Calculated properties

Calculations on outward diffusion of F at the Si-terminated tetragonal MoSi2(112) surface (the most weakly bound atom of an adsorbed layer of 9.7 F atoms/nm² (8 per cell), with the others left on the surface, from its most stable site up to 2.15 Å deep to that on the surface) with RPBE + harmonic transition-state theory on rescaled rev-vdW-DF2 geometries and vibrations (remark: not checked against measurements; a whole plane shifted sideways, so it may depend on the slab's size; a lower route may have been missed; rough, as the saddle is mainly a motion of other atoms) yield a log10 of the rate constant in s⁻¹ (200 °C) of 6.8, a log10 of the rate constant in s⁻¹ (300 °C) of 7.9 and a log10 of the rate constant in s⁻¹ (400 °C) of 8.7. Calculations on the (Y_Al–O_i) defect complex in alpha-aluminium oxide [R-3c] (charge +2, spin 1, about C1 symmetry, nucleus: O with 3 Al at 1.90 to 2.17 Å, 1 O at 2.08 Å and 1 Y at 2.35 Å, 4.87 Å from the atom with the most spin) with HSE06 yield a net p spin on the atom (in its PAW sphere) of 0.492 electrons. With rev-vdW-DF2, we obtain for a single Nb adatom on monolayer 1T-PtSe2 (including any reaction with the surface) (remark: the same calculation in r2SCAN+rVV10 missed its lab check; an atom lies within the surface; includes a reaction with the surface; the program warned about an electronic state) a binding energy against the free atom (positive if bound) of 6.54 eV. With HSE06 on r²SCAN+rVV10 geometries, we obtain for HfO2 (polar orthorhombic Pca2₁) doped with La on 6.25% of the cation sublattice and charge-balanced by vacancies on 1.56% of O sites ((001) film, biaxial strain ε = 0%, one Hf30La2O63 quasirandom cell, lowest-lying unconstrained +P to −P path found, 32 f.u.) (remark: not checked against measurements) a switching barrier of 23.0 meV per formula unit. With TASK, we obtain for Al_In defect near the interface between amorphous Al2O3 and the amorphous In3GaZn2O8 beneath it (6.6 Å deep in the a-In3GaZn2O8 layer measured from interface 1, bonded to 6 O) (remark: one site in one model; shallow levels aren't counted) a stable charge across the gap of amorphous In3GaZn2O8 of 0.00 e. With r²SCAN ΔSCF, we obtain for non-crystalline InGaZnO4 formed by cooling at 3 kelvin per picosecond (defect-free, melt-quenched sample 6) (remark: such values missed their lab check; a learned potential made the glass) a change in the mean binding-energy difference O 1s less In 3d (relative to crystalline In2O3) of 0.14 eV, a change in the mean binding-energy difference O 1s less Ga 2p (relative to crystalline β-Ga2O3) of -0.27 eV and a change in the mean binding-energy difference O 1s less Zn 2p (relative to crystalline ZnO) of -0.35 eV. Calculations on a free-standing (100) slab, 3.09 nm thick, of cubic osmium monosilicide [Pm-3m] (21 atomic layers, Si-terminated on both sides, T = 300 K, transport along [010]) with PBEsol on rescaled r²SCAN geometries (remark: not checked against measurements; functionals differ widely on its moments) yield a ballistic conductance per width of 21.2 G₀/nm, a ballistic conductance per cross-sectional area of 0.533 ×10¹⁵ S/m², a ratio to the bulk's ballistic conductance per area of 1.20 and a ratio to the bulk's conductivity (at the same constant relaxation time) of 0.721. With r²SCAN+rVV10//rev-vdW-DF2, we obtain for the reaction RhCp(CO)2* + H* → Rh(CO)2* + CpH* on Rh(211) precovered with 11.2 H per nm² (1.78 nm² surface supercell) (remark: the same calculation in rev-vdW-DF2 missed its lab check on clean surfaces' barriers; an adsorbate's ring lies on the surface, and has nearly left its metal; the barrier may be too low, as DFT didn't follow the whole path; DFT didn't follow the whole path; the slab's lower magnetic state isn't used) an activation barrier from the separately adsorbed reactants of 0.81 eV. With optB86b-vdW on r²SCAN geometries, we obtain for a Sn_Ir center in cubic IrAl [Pm-3m] (remark: not checked against measurements; may not be converged with the cell's size) a solution energy (against bulk Sn and bulk Ir) of 4.61 eV. Calculations on the reaction Sc(Me-amd)Cp2(g) + 27/5 Al(CH3CH(CH2)CH3)3(g) → Al3Sc(s) + 12/5 AlCp(g) + 81/5 CH3C(CH2)CH3(g) + 2 HCN(g) + 53/5 H2(g) (Me-amd: N,N'-dimethylacetamidinate) with rev-vdW-DF2 (remark: this method missed its lab check, putting depositions too far uphill) yield an electronic reaction energy of 19.41 eV, a reaction free energy with each gas at 1 bar (200 °C) of -0.87 eV, a reaction free energy with each gas at 1 bar (300 °C) of -4.44 eV and a reaction free energy with each gas at 1 bar (400 °C) of -8.01 eV. Calculations on the band of the torsion of OH bonded to Hf (the lower in wavenumber of 2 such; one mode per cell) at the reacting site before the step O-Hf(C5H5)(OH)2* + H2O → O-Hf(OH)3* + CpH (earlier: HfCp(NMe2)3 binds at O-H and loses NMe2 as HNMe2, then H2O replaces the grafted group's NMe2 with OH, releasing HNMe2 (twice)) on SiO2(101) (α-cristobalite, 4.9 single silanols/nm²) (1.6 nm² supercell) with r²SCAN+rVV10 (remark: less sure, as it couples to atoms that were held) yield a share of the named motion in the band of 77 %. With HSE06, we obtain for a Mn_Mg center in rock-salt magnesia (charge +2, spin 3/2, about Oh symmetry, nucleus: O with 6 Mg at 2.09 to 2.12 Å, 3.62 Å from the atom with the most spin, mean of 8 alike) an isotropic ¹⁷O hyperfine coupling a of -0.32 MHz, an axial ¹⁷O hyperfine coupling b (A∥ = a + 2b) of -0.25 MHz, a quadrupole coupling eQVzz/h of ¹⁷O of -0.02 MHz, a net spin on the atom (in its Voronoi cell) of 0.001 electrons and a net p spin on the atom (in its PAW sphere) of 0.001 electrons. With HSE06-D3(BJ)//r²SCAN+rVV10, we obtain for the ligand transfer F* + BBr3 → Br* + BFBr2, which hands Br to a top Li atom (originally bonded to 5 F) on LiF(100) facet (surface unit cell of 1.18 nm²) (remark: r2SCAN+rVV10 missed its lab check on barriers; a lower path may exist; the saddle may be that of another motion) an activation barrier (from the adsorbed state) of 0.50 eV, a transition-state energy (relative to the separated reactants) of -0.59 eV and a reverse barrier (from the adsorbed state) of 0.59 eV. Calculations on the conversion of adsorbed HCOOH to adsorbed CHOH plus adsorbed oxygen on Ir(111) covered beforehand by 1.9 hfac per nm² (1.61 nm² cell, hfac: hexafluoroacetylacetonate) with harmonic transition-state theory on rev-vdW-DF2 (remark: this method missed its lab check on clean surfaces' barriers; any barrier to entering the layer is left out) yield a log10 of the reaction probability per collision from the gas (300 °C, if the layer doesn't block it) of -6.8. With TASK, we obtain for a Ga dangling bond (backed by three N) with added Cl near the interface of SiO2 on the polar faces of GaN (0.6 Å into the GaN from interface 1, the Ga face, (0001), of GaN against SiO2) (remark: one site in one model; a lower structure may be missing; the passivant doesn't stay bonded at the defect; the defect moves or rebonds away from this site; the same calculation in HSE06 missed its lab check) a transition level above valence band of GaN (0/-1) of 2.91 eV. With r²SCAN+rVV10, we obtain for Bi_5 adsorbed on the (2×1) O/W(110) surface with 0.50 ML O in triply coordinated sites (before reaction with the surface) (remark: this method missed its lab check; the flat form isn't level) an energy of the heaped or upright form less the flat-lying form of 0.08 eV. Calculations on the CCHCHCHCCHCHC* fragmentation step giving CHCHCCHCHC* + CHC* on an Pt(111) slab with harmonic transition-state theory on optB88-vdW//rev-vdW-DF2 (remark: the same calculation in rev-vdW-DF2 missed its lab check on barriers) yield a log10 of the forward rate constant in s⁻¹ (200 °C) of 1.4, a log10 of the forward rate constant in s⁻¹ (300 °C) of 3.6, a log10 of the forward rate constant in s⁻¹ (400 °C) of 5.1 and a log10 of the backward rate constant in s⁻¹ (300 °C, per site at unit coverages) of 7.7. Calculations on an O atom (bonded to 2 In and 1 Ga at 1.83 to 2.20 Å) in amorphous In-Ga oxide (In:Ga = 1:2) (defect-free, quenched sample 3) with HSE06 on r²SCAN geometries (remark: such values missed their lab check; a learned potential made the glass) yield a quadrupole coupling C_Q of ¹⁷O of 5.48 MHz. With PBEsol ΔSCF on HSE06 geometries, we obtain for an added F atom (bonded to 1 Ga at 1.92 Å and 1 In at 2.09 Å with an angle of 131°; 2.5 Å into the amorphous InGa3Zn2O8 from the interface) at an O vacancy with added 2 F (charge 0; 2.4 Å into the amorphous InGa3Zn2O8 from the interface) in a stack of a-HfO2 on a-InGa3Zn2O8 (remark: atoms' shifts narrowly missed their lab check; one small model of the interface) a core-level F 1s binding energy (from the valence band maximum of amorphous InGa3Zn2O8, calibrated to one measured line) of 683.51 eV. With ωB97X-D3(BJ), we obtain for the pre-reactive complex for the protonolysis reaction WO(NH2)3Cl + NH3 → WO(NH2)4 + HCl in the gas phase (singlet state) a W-Cl distance (bond that the reaction breaks) of 2.51 Å, a W-Cl Mayer bond order (bond that the reaction breaks) of 0.73, a H-N distance (bond that the reaction breaks) of 1.01 Å, a H-N Mayer bond order (bond that the reaction breaks) of 0.97, a W-N distance (bond that the reaction forms) of 2.34 Å and a W-N Mayer bond order (bond that the reaction forms) of 0.38. With DD-PBE0, we obtain for oxygen vacancy in amorphous In–Sn–O (In:Sn = 1:1) (averaged across sites) (remark: a learned potential made the glass; not checked against measurements; some of its traps are shallow in r2SCAN, and may ionise in a larger cell) a transition level below conduction band (+2/0) of -0.09 eV, a transition level below conduction band (+2/0, after any downhill hop at each charge) of -0.21 eV and a transition level below conduction band (+2/0, with both charges kept at one site) of 0.17 eV. Calculations on Zn diffusion by exchange with a vacancy in hexagonal Ti2AlN [P63/mmc] (substitutional on the Al site, paired with V_Al) with PBEsol on r²SCAN geometries (remark: the same calculation in r2SCAN missed its lab check) yield an activation energy of diffusion at a fixed vacancy concentration of 0.79 eV. Calculations on a Co_Nb center in ζ-niobia with DD-RSH-CAM (remark: a further charge may be stable; this method missed its lab check) yield a lowest stable charge of -3 e. Calculations on a Sr_Al center in YAG (yttrium aluminum garnet) [Ia-3d] (at the 16a Wyckoff position with 6 O nearest neighbours, average distance 1.92 Å) with r²SCAN yield a unpaired electrons (charge +1) of 0.0, a unpaired electrons (charge 0) of 1 and a unpaired electrons (charge -1) of 0.0. Calculations on gaseous WOCl4(NCMe) (name: (acetonitrile)tetrachlorooxotungsten) with binary-encounter-Bethe (BEB) theory on G0W0 levels//ωB97X-D3(BJ) (remark: not checked against measurements) yield a total electron-impact ionization cross section at 12 eV of 0.673 Å², a total electron-impact ionization cross section at 15 eV of 3.79 Å², a total electron-impact ionization cross section at 20 eV of 10.0 Å², a total electron-impact ionization cross section at 30 eV of 18.5 Å², a total electron-impact ionization cross section at 50 eV of 25.3 Å² and a total electron-impact ionization cross section at 70 eV of 26.6 Å². Calculations on a surface Ta atom (bonded to 10 Ta, and to 2 Cl and W of the adsorbate; 0.2 Å above the adsorbate-free surface's top heavy atom) beside reacted WCl5 (split into ClW (on Ta) and 4 × Cl (on Ta)) on adsorbate-free Ta(110) (0.81 nm⁻² coverage) with r²SCAN ΔSCF on r²SCAN+rVV10 geometries (remark: its lab check passed, but had no case like this; other products may be lower) yield a core-level Ta 4f7/2 binding energy (from the Fermi level, calibrated to one measured line) of 22.49 eV, a core-level Ta 4f7/2 binding-energy shift (relative to the substrate's own line) of 0.92 eV, an initial-state part of the Ta 4f7/2 shift (relative to the substrate's own line) of 1.00 eV and a final-state (screening) part of the Ta 4f7/2 shift (relative to the substrate's own line) of -0.08 eV. Calculations on the (Cl_O–La_Zr) defect complex in monoclinic zirconium oxide (charge +1, spin 1/2, on the O site with 3 Zr at a mean 2.09 Å, about C1 symmetry, nucleus: Zr with 7 O at 2.06 to 2.26 Å, 2.26 Å from the atom with the most spin) with DD-PBE0 on HSE06 geometries (remark: this charge is never the stable one; the isotropic part is numerically unsure by about 3 MHz; the isotropic part lacks core polarization) yield an isotropic ⁹¹Zr hyperfine coupling a of 6.53 MHz. With r²SCAN+rVV10, we obtain for a P atom (in Cl2P; bonded to 2 Cl, and to Ti of the surface) of reacted PCl3 (split into Cl2P (on Ti) and Cl (on Ti)) on clean TiN(100) (0.86 nm⁻² coverage) (remark: other products may be lower) a shortest bond length P-Cl of 2.16 Å, a longest bond length P-Cl of 2.19 Å, a bond length P-Ti (to the surface) of 2.63 Å and a height above the adsorbate-free surface's top heavy atom of 2.5 Å. Calculations on the reaction O-H* + BH3 → O-BH2* + H2 (first ligand exchange) on monoclinic HfO2(-111) hydroxylated to 2.3 terminal OH/nm² and 2.3 bridging OH/nm² (1.31 nm² surface cell) with transition-state theory on HSE06-D3(BJ)//r²SCAN+rVV10 (remark: r2SCAN+rVV10 missed its lab check on barriers; other bonds change too) yield a log10 of the rate constant of crossing the barrier in s⁻¹ (from the adsorbed state, 100 °C) of 3.1, a log10 of the rate constant of crossing the barrier in s⁻¹ (from the adsorbed state, 200 °C) of 5.4, a log10 of the rate constant of crossing the barrier in s⁻¹ (from the adsorbed state, 300 °C) of 6.9 and a log10 of the rate constant of crossing the barrier in s⁻¹ (from the adsorbed state, 400 °C) of 8.0. Calculations on the reaction Hf(CH3O)(MeCp)2(NH3)* → Hf(CH3O)(MeCp)2(NH2)* + H* on Hf/N-terminated HfN(100) with harmonic transition-state theory on r²SCAN+rVV10//rev-vdW-DF2 (remark: the same calculation in rev-vdW-DF2 missed its lab check on barriers) yield a log10 of the forward rate constant in s⁻¹ (200 °C) of 8.6, a log10 of the forward rate constant in s⁻¹ (300 °C) of 9.3, a log10 of the forward rate constant in s⁻¹ (400 °C) of 9.8 and a log10 of the backward rate constant in s⁻¹ (300 °C, per site at unit coverages) of -8.5. With r²SCAN, we obtain for an O atom (bonded to 1 In, 1 Ga and 2 Zn; 2.84 Å from the defect) at interstitial H (charge -1; as H on metal; nearest metals Zn at 1.7 Å, Zn at 1.7 Å, Ga at 2.9 Å, Zn at 3.1 Å and Ga at 3.4 Å) in amorphous InGaZnO_x (In/Ga/Zn molar ratio 1/3/6) (remark: not checked against measurements; a learned potential made the glass; usually not the lowest form at this charge; without the cell's charged background, about 0.2 eV higher per unit of positive charge; with the core hole its sign may differ) an initial-state O 1s binding-energy shift (relative to its element's mean in the defect-free film) of -0.19 eV and an initial-state O 1s binding-energy shift (relative to the same atom without the defect) of -0.12 eV. Calculations on W diffusion by exchange with a vacancy in trigonal Ni2Al3 [P-3m1] (Al-substitutional, in a pair with V_Al, rich limits at Δμi = 0 or zero vacancy formation energy, whichever is reached first, without other compounds) with r²SCAN (remark: this method missed its lab check; diffusion in real samples may be far faster) yield an activation energy of diffusion with equilibrium vacancies (Ni-rich) of 3.10 eV and an activation energy of diffusion with equilibrium vacancies (Al-rich) of 4.17 eV.